At the ωB97X-D3(BJ) level, the reactant complex of the gas-phase abstraction Pt(CH3)2(cod) + OH → Pt(cyclo[CH2CH2CHCHCH2CHCHCH])(CH3)2 + H2O (doublet; cod: 1,5-cyclooctadiene) shows a C–H separation for the bond that undergoes scission in the reaction of 1.10 Å, a Mayer bond index of the C-H bond that the reaction cleaves of 0.92, a d(O–H) for the bond formed by the reaction of 2.38 Å and a Mayer bond order of the O–H bond formed in the reaction of 0.00.

According to ωB97X-D3(BJ), gaseous CHFI2 (name: fluorodiiodomethane) has a C–H distance of 1.086 Å, a C–F distance of 1.357 Å, a C–I interatomic distance (central atom to ligand) of 2.119 Å, a F-C-H bond angle of 109 degrees, a F-C-I bond angle of 110 degrees and a H-C-I bond angle of 108 degrees.

According to ωB97X-D3(BJ), the gas-phase abstraction Pt(CH3)2(cod) + H → Pt(CH2)(CH3)(cod) + H2 (cod: 1,5-cyclooctadiene) has a bond length r(C–H) (reactant 1, reacting bond) of 1.10 Å, a first-reactant Mayer bond order for the C–H bond that undergoes reaction of 0.96, a Hirshfeld charge q_Pt in reactant 1 of 0.36 e and a partial charge on the reacting carbon atom of the first reactant (Hirshfeld) of -0.27 e.

According to ωB97X-D3(BJ), the reactant complex of the gas-phase abstraction Ru(CH3)Cp(CO)2 + H → Ru(CH2)Cp(CO)2 + H2 (multiplicity: doublet) has a C–H separation for the bond that undergoes scission in the reaction of 1.10 Å, a Mayer bond index of the C-H bond that the reaction cleaves of 0.97, an internuclear distance R(H–H) of the bond created by the reaction of 3.18 Å and a bond order (Mayer) of the H-H bond created by the reaction of 0.00.

At the ωB97X-D3(BJ) level, the gas-phase abstraction Ir(EtCp)(chd) + H → Ir(cyclo[CH2CHCHCHCHCH])(EtCp) + H2 (chd: 1,3-cyclohexadiene) shows a bond length r(C–H) (reactant 1, reacting bond) of 1.11 Å, a first-reactant Mayer bond order for the C–H bond that undergoes reaction of 0.93, a Hirshfeld charge q_Ir in reactant 1 of 0.15 e and a partial charge on the reacting carbon atom of the first reactant (Hirshfeld) of -0.08 e.

According to ωB97X-D3(BJ), gaseous CH2 (name: methylene) has a C–H interatomic distance (central atom to ligand) of 1.081 Å and a H–C–H interatomic angle of 135 degrees.

According to ωB97X-D3(BJ), the reactant complex of the gas-phase abstraction Ta((CH3)3CN)(N(CH3)2)3 + H → Ta(CH3C(CH2)(CH3)N)(N(CH3)2)3 + H2 (multiplicity: doublet) has a C–H separation for the bond that undergoes scission in the reaction of 1.10 Å, a Mayer bond index of the C-H bond that the reaction cleaves of 0.97, an internuclear distance R(H–H) of the bond created by the reaction of 4.33 Å and a bond order (Mayer) of the H-H bond created by the reaction of 0.00.

According to ωB97X-D3(BJ), gaseous CHFI2⁻ (doublet, anion of: fluorodiiodomethane) has a C–H distance of 1.089 Å, a C–F distance of 1.356 Å, a shortest center-to-ligand C-I distance of 2.150 Å, a maximum centre-to-ligand C–I distance of 2.825 Å, a F-C-H bond angle of 110 degrees and a minimum F-C-I angle of 109 degrees.

At the ωB97X-D3(BJ) level, the reactant complex of the gas-phase abstraction Ir(EtCp)(cod) + H → Ir(cyclo[C(CH2CH2)CHCHCHCH])(cod) + H2 (doublet; cod: 1,5-cyclooctadiene) shows a C–H separation for the bond that undergoes scission in the reaction of 1.10 Å, a Mayer bond index of the C-H bond that the reaction cleaves of 0.97, an internuclear distance R(H–H) of the bond created by the reaction of 6.53 Å and a bond order (Mayer) of the H-H bond created by the reaction of 0.00.

At the ωB97X-D3(BJ) level, the reactant complex of the gas-phase abstraction Mo((CH3)3CN)2(N(CH3)2)2 + H → Mo(CH3C(CH2)(CH3)N)((CH3)3CN)(N(CH3)2)2 + H2 (multiplicity: doublet) shows a C–H separation for the bond that undergoes scission in the reaction of 1.10 Å, a Mayer bond index of the C-H bond that the reaction cleaves of 0.96, an internuclear distance R(H–H) of the bond created by the reaction of 3.23 Å and a bond order (Mayer) of the H-H bond created by the reaction of 0.00.

According to ωB97X-D3(BJ), the transition state of the gas-phase abstraction Ta((CH3)3CN)(N(CH3)2)3 + H → Ta(CH3C(CH2)(CH3)N)(N(CH3)2)3 + H2 (doublet path) has a C···H separation in the bond undergoing cleavage of 1.40 Å, a Mayer bond order (MBO) of the C–H bond being broken of 0.43, a forming H-H bond distance of 0.93 Å and a MBO(H–H) for the bond being formed of 0.56.

According to ωB97X-D3(BJ), the reactant complex of the gas-phase abstraction Al(C2H5)3 + OH → Al(C2H4)(C2H5)2 + H2O (doublet) has a C–H separation for the bond that undergoes scission in the reaction of 1.10 Å, a Mayer bond index of the C-H bond that the reaction cleaves of 0.97, a d(O–H) for the bond formed by the reaction of 3.05 Å and a Mayer bond order of the O–H bond formed in the reaction of 0.00.

According to ωB97X-D3(BJ), gaseous CH2FBr (name: bromofluoromethane) has a C–H interatomic distance (central atom to ligand) of 1.088 Å, a C–F distance of 1.362 Å, a C–Br distance of 1.929 Å, a Br-C-F bond angle of 110 degrees, a Br-C-H bond angle of 107 degrees and a F-C-H bond angle of 109 degrees.

According to ωB97X-D3(BJ), the activated complex through which CH4 oxidatively adds to Co(CO)2(NO) in the gas phase to yield CoH(CH3)(CO)2(NO) (singlet PES) (remark: spin-contaminated) has a C···H separation in the bond undergoing cleavage of 2.01 Å, a Mayer bond order (MBO) of the C–H bond being broken of 0.16, a r_Co–C (forming bond) of 2.04 Å, a Mayer bond order between the bond-forming Co and C atoms of 0.79, a r_Co–H (forming bond) of 1.45 Å and a Mayer bond order between the bond-forming Co and H atoms of 0.69.

According to ωB97X-D3(BJ), the reactant complex of the gas-phase abstraction Ni(dmap)2 + H → Ni(CH3N(CH3)CHCH(CH3)O)(dmap) + H2 (doublet; dmap: 1-dimethylamino-2-propoxide) has a C–H separation for the bond that undergoes scission in the reaction of 1.10 Å, a Mayer bond index of the C-H bond that the reaction cleaves of 0.90, an internuclear distance R(H–H) of the bond created by the reaction of 2.63 Å and a bond order (Mayer) of the H-H bond created by the reaction of 0.00.

At the ωB97X-D3(BJ) level, the gas-phase abstraction Mo(N(CH3)2)4 + H → Mo(CH3NCH2)(N(CH3)2)3 + H2 shows a bond length r(C–H) (reactant 1, reacting bond) of 1.10 Å, a first-reactant Mayer bond order for the C–H bond that undergoes reaction of 0.95, a Hirshfeld charge q_Mo in reactant 1 of 0.64 e and a partial charge on the reacting carbon atom of the first reactant (Hirshfeld) of -0.08 e.